Calculated properties

| Compound | Space group | Case | Theory | Remark | Magnetic moment [μB per atom] | measured |
|---|---|---|---|---|---|---|
| beta-MnO2 | P42/mnm | +1.5% biaxial strain in the (001) plane | HISS | - | 0.00 | - |
| oxygen | P4$_2$/mnm | - | PBEsol+D3 | - | 1.00 | - |
| Mn$_3$CeB$_2$ | P6/mmm | - | r2SCAN meta-GGA | doubtful | 1.00 | - |
| WCr2PtC | P4/mmm | - | rMGGAC | - | 0.00 | - |
| Ag$_4$Mo | I4/m | - | r2SCAN meta-GGA | - | 0.61 | - |
| NiBa$_3$O$_4$ | R$\bar{3}$c | +2% [0001] uniaxial strain, lateral dimensions fixed | DFT (PBEsol) | - | 0.25 | - |
| Sn$_4$MnNi$_3$La$_2$ | P$\bar{4}$m2 | - | HSE06 hybrid DFT | not the ground state | 0.44 | - |
| NiVO4 | C2/m | - | HSE06 hybrid DFT | - | 0.17 | - |
| Co$_6$Rh | C2/m | (001) in-plane biaxial strain of +1.5%, no out-of-plane cell relaxation | r2SCAN meta-GGA | - | 1.76 | - |
| MnTi2S4 | C2/m | at 2 GPa | DFT (PBEsol) | - | 0.39 | - |
| Mn$_3$Ge | Pm$\bar{3}$m | uniaxial [001] strain of -3% | r2SCAN meta-GGA | - | 2.27 | unstrained Mn3Ge (D0_22, I4/mmm): saturation moment per atom = 0.23 μB (298 K, composition Mn3.4Ge) |
| EuSi2 | I41/amd | - | PBEsol+SOC | - | 2.26 | - |